crystal, space group, case, theory, remark, result
triclinic hafnium zirconate (HfZrO4), P-1, "Na replacing Hf, alloy with ordered site occupancies", r2SCAN, -, number of unpaired electrons in the -1 charge state 0.0; number of unpaired electrons in the -2 charge state 1; number of unpaired electrons in the -3 charge state 0.0
gas-phase protolysis Rh(C2H4)2(acac) + HCl → Rh(C2H4)2Cl + Hacac, -, "Hacac: acetylacetone (enol), acac: acetylacetonate", transition-state theory with Eckart tunneling on r2SCAN-D4//ωB97X-D3(BJ), the same calculation in ωB97M-V missed its lab check on rates, log10(k∞/cm³ molecule⁻¹ s⁻¹) at 100 °C -15.5; log10(k∞/cm³ molecule⁻¹ s⁻¹) at 200 °C -14.9; log10(k∞/cm³ molecule⁻¹ s⁻¹) at 300 °C -14.5; log10(k∞/cm³ molecule⁻¹ s⁻¹) at 400 °C -14.3
bare Co(0001), -, "C atom (in C6H15NSi; bonded to 3 H and C; one of 4 alike) of reacted SiH3(NiPr2) (split into C6H15NSi (on Co) and 2 × H (on Co)), coverage 1.19 per nm²", RPBE ΔSCF on r2SCAN+rVV10 geometries, "not checked against measurements; other products may be lower; the hole is probably overscreened in this small cell; a charge-transfer final state, so the main line may lie higher", C 1s core-level shift relative to C bonded to 3 H and one C in gas-phase SiH3(NiPr2) after adding the work function of the adsorbate-free surface -0.16 eV
adsorbed tungsten cluster of 4 atoms on clean distorted cubic TaN(100), -, -, PBEsol, "a soft, vacancy-free slab, unlike the real crystal; the same calculation in r2SCAN+rVV10 missed its lab check; reactions weren't searched for, so a lower one may exist", energy of the surface-bond-breaking configuration relative to the lowest-energy intact configuration -0.66 eV